Simulation summary

| Compound | Space group | System | Method | Remark | Result |
|---|---|---|---|---|---|
| PtNi$_{3}$Ge$_{2}$ | P3m1, No. 156 | - | optPBE-vdW | doubtful: it includes the strain energy of another functional's geometry | formation energy -0.2 eV per atom |
| TiRe$_{2}$S$_{4}$Se$_{2}$ | P3m1, No. 156 | lattice parameters set to NbRe$_{2}$S$_{4}$Se$_{2}$ values | r2SCAN+D3(BJ) | - | density of electronic states g(E) within roughly 0.2 eV on either side of the Fermi level 0.539 states/eV per atom |
| PuPd$_{3}$C | Pm$\bar{3}$m, No. 221 | - | PET-OMat-S (machine-learned potential) | - | bulk elastic modulus 154 GPa |
| MgHg$_{2}$SSe$_{2}$ | Cmc2$_{1}$, No. 36 | - | DFT-PBEsol | - | volume 27 Å³ per atom |
| CoPdSi | P4/nmm, No. 129 | - | DFT-r2SCAN | - | volume 14 Å³ per atom |
| SiF$_{4}$ | I$\bar{4}$3m, No. 217 | - | rVV10 | - | VRH shear modulus G 4.61 GPa; isotropic Young's modulus in the Voigt–Reuss–Hill (VRH) scheme 12.00 GPa; C11 11.79 GPa; C12 9.22 GPa; C44 10.03 GPa |
| Li$_{2}$CdSiS$_{4}$ | I$\bar{4}$2m, No. 121 | - | PET-MAD-S 1.6 (machine-learned potential) | - | bulk elastic modulus 45 GPa |
| TaMn$_{2}$Ga | Fm$\bar{3}$m, No. 225 | - | BEEF-vdW | - | volume 14 Å³ per atom |